We ran r²SCAN on orthorhombic YZr<sub>3</sub>AlGe<sub>3</sub> (space group Pmm2) and found that its theoretical band gap E<sub>g</sub> is 0.00 eV.
When niobium-doped WS<sub>2</sub> with a dopant concentration of 10^20.3 cm⁻³, grown at 1100 °C and anion share 0.9 is calculated with VASP (PBEsol), the common logarithm of the number of holes per cubic centimeter is 20.30 and the supersaturation in energy terms is -0.503 eV.
When cubic CaAuSn (331) (space group F-43m) is calculated with r²SCAN, the surface energy is 0.81 J/m2.
We ran r²SCAN+rVV10 on rhombohedral scandium oxychloride (ScOCl) (space group R-3m) and found that its self-trapping energy for holes is 0.28 eV and its hole polaron level above the VBM is 1.31 eV.
When tetragonal ZrSi<sub>2</sub>PoO<sub>8</sub> (space group I-4m2) is calculated with r²SCAN, the magnetic moment per atom is 0.00 μB/atom.
We ran r²SCAN on tetragonal LaIr<sub>2</sub>Al<sub>2</sub> (101) (space group P4/nmm) and found that its surface energy is 1.62 J/m2.
When rhombohedral Mg<sub>2</sub>PoTe (10-11) (space group R-3m) is calculated with r²SCAN+rVV10, the surface energy is 0.47 J/m2.
When cubic lithium phosphide (Li<sub>3</sub>P) (space group Fm-3m) (compare: structure) is calculated with RPBE, the GGA-RPBE energy gap is 1.51 eV.